Calculated properties

Cd₃SSeTe (space group P6₃mc) by PET-OMAD-S (machine-learned potential) → arithmetic mean of the Voigt and Reuss shear moduli 12.62 GPa, Young's modulus (Voigt–Reuss–Hill average) 34.83 GPa, single-crystal elastic constant C11 68.99 GPa, single-crystal elastic constant C12 44.56 GPa, single-crystal elastic constant C13 30.69 GPa, single-crystal elastic constant C33 87.54 GPa
Ga3Al5P8 (space group Amm2), Si substituting for P (site 5 of 6), 1 in 16 by DD-PBE0 (remark: doubtful) → total magnetization of the cell 0.997 μ_B
Cu$_{4}$Ga$_{3}$La$_{2}$Sn (space group P$\bar{4}$m2, No. 115) by DFT (r2SCAN) → electronic density of states near the Fermi level (within about 0.4 eV) 0.503 states/eV per atom
AgCl$_{5}$K$_{4}$(100) slab (space group I4, No. 79), 9.5 Å slab by DFT (r2SCAN) → surface energy σ 0.2 J m-2